When the band of the Si-H stretch of SiH bonded to Si (one mode per cell) at the reacting site after the step SiH3* → SiH* + H2(g) (at two bonded surface atoms (Si-SiH3 and Si-H)) on otherwise H-covered Si(110) (1.3 nm² cell) is calculated with PBEsol (remark: the product may have lower forms), the harmonic wavenumber is 1936 1/cm.